With r²SCAN, we obtain for Ca3Zn4Ge4 [Immm, orthorhombic] an absorption of a small sphere in water (400 to 700 nm) of 8.5 μm²/μm³ and an absorption of a small sphere in water (700 to 1350 nm) of 3.3 μm²/μm³.
With r²SCAN, we obtain for YCu4P2 [P4_2/mnm, tetragonal] an absorption of a small sphere in water (400 to 700 nm) of 13 μm²/μm³ and an absorption of a small sphere in water (700 to 1350 nm) of 7.1 μm²/μm³.
With r²SCAN, we obtain for Ag3Bi2SnSe6 [C2/m, monoclinic] an absorption of a small sphere in water (400 to 700 nm) of 6.5 μm²/μm³ and an absorption of a small sphere in water (700 to 1350 nm) of 2.5 μm²/μm³.
Calculations on Hf2BSb [P6_3/mmc, hexagonal] with r²SCAN yield an absorption of a small sphere in water (400 to 700 nm) of 19 μm²/μm³ and an absorption of a small sphere in water (700 to 1350 nm) of 5.2 μm²/μm³.
Calculations on SrMgAg2Sn2 [P-3m1] with r²SCAN yield an absorption of a small sphere in water (400 to 700 nm) of 15 μm²/μm³ and an absorption of a small sphere in water (700 to 1350 nm) of 11 μm²/μm³.
Calculations on Ni2CuAl [P4/mmm] with r²SCAN yield an absorption of a small sphere in water (400 to 700 nm) of 19 μm²/μm³ and an absorption of a small sphere in water (700 to 1350 nm) of 3.7 μm²/μm³.
Calculations on Mg5NiPt4 [P4/mmm] with r²SCAN yield an absorption of a small sphere in water (400 to 700 nm) of 19 μm²/μm³ and an absorption of a small sphere in water (700 to 1350 nm) of 4.3 μm²/μm³.
With r2SCAN+rVV10, we obtain for Y8Sn3Te4Se [R-3m, rhombohedral] an absorption of a small sphere in water (400 to 700 nm) of 16 μm²/μm³ and an absorption of a small sphere in water (700 to 1350 nm) of 7.3 μm²/μm³.
Calculations on Sc5Pd6Cu [Immm, orthorhombic] with r²SCAN yield an absorption of a small sphere in water (400 to 700 nm) of 27 μm²/μm³ and an absorption of a small sphere in water (700 to 1350 nm) of 6.1 μm²/μm³.
With r²SCAN, we obtain for LaCuAsO [P4/nmm, tetragonal] an absorption of a small sphere in water (400 to 700 nm) of 5.6 μm²/μm³ and an absorption of a small sphere in water (700 to 1350 nm) of 15 μm²/μm³.
Calculations on Y5Ni2Se2 [Cmce, orthorhombic] with r²SCAN yield an absorption of a small sphere in water (400 to 700 nm) of 19 μm²/μm³ and an absorption of a small sphere in water (700 to 1350 nm) of 7.2 μm²/μm³.
With r²SCAN, we obtain for Au4GaSnSb2 [I4/mmm, tetragonal] an absorption of a small sphere in water (400 to 700 nm) of 7.1 μm²/μm³ and an absorption of a small sphere in water (700 to 1350 nm) of 2.0 μm²/μm³.
With r²SCAN, we obtain for La2ZnRhO6 [R-3, rhombohedral] an absorption of a small sphere in water (400 to 700 nm) of 4.0 μm²/μm³ and an absorption of a small sphere in water (700 to 1350 nm) of 1.1 μm²/μm³.
Calculations on Ba2Pd4AgGa3 [P-4m2] with r²SCAN yield an absorption of a small sphere in water (400 to 700 nm) of 28 μm²/μm³ and an absorption of a small sphere in water (700 to 1350 nm) of 6.0 μm²/μm³.
Calculations on NbMn2 [Fd-3m, cubic] with r²SCAN yield an absorption of a small sphere in water (400 to 700 nm) of 11 μm²/μm³ and an absorption of a small sphere in water (700 to 1350 nm) of 3.5 μm²/μm³.
With r²SCAN, we obtain for Mg2VRh3 [P4/mmm] an absorption of a small sphere in water (400 to 700 nm) of 13 μm²/μm³ and an absorption of a small sphere in water (700 to 1350 nm) of 4.4 μm²/μm³.
Calculations on TaNiTe5 [Cmcm] with r2SCAN+rVV10 yield an absorption of a small sphere in water (400 to 700 nm) of 16 μm²/μm³ and an absorption of a small sphere in water (700 to 1350 nm) of 5.8 μm²/μm³.
Calculations on ErOsB2 [Pnma, orthorhombic] with r²SCAN yield an absorption of a small sphere in water (400 to 700 nm) of 12 μm²/μm³ and an absorption of a small sphere in water (700 to 1350 nm) of 4.6 μm²/μm³.
Calculations on Sr2Au5Al [I4mm, tetragonal] with r²SCAN yield an absorption of a small sphere in water (400 to 700 nm) of 21 μm²/μm³ and an absorption of a small sphere in water (700 to 1350 nm) of 5.6 μm²/μm³.
Calculations on YPdCuGa2 [I-4m2] with r²SCAN yield an absorption of a small sphere in water (400 to 700 nm) of 33 μm²/μm³ and an absorption of a small sphere in water (700 to 1350 nm) of 3.4 μm²/μm³.
Calculations on SrAuGa3 [I4mm] with r²SCAN yield an absorption of a small sphere in water (400 to 700 nm) of 18 μm²/μm³ and an absorption of a small sphere in water (700 to 1350 nm) of 4.7 μm²/μm³.
With r²SCAN, we obtain for SrMgAg2Zn2 [P-3m1, trigonal] an absorption of a small sphere in water (400 to 700 nm) of 22 μm²/μm³ and an absorption of a small sphere in water (700 to 1350 nm) of 2.9 μm²/μm³.
Calculations on In2Mo15Se19 [R-3c, rhombohedral] with r²SCAN yield an absorption of a small sphere in water (400 to 700 nm) of 7.6 μm²/μm³ and an absorption of a small sphere in water (700 to 1350 nm) of 2.9 μm²/μm³.
With r²SCAN, we obtain for Ba6Ag5Bi [Immm, orthorhombic] an absorption of a small sphere in water (400 to 700 nm) of 23 μm²/μm³ and an absorption of a small sphere in water (700 to 1350 nm) of 10 μm²/μm³.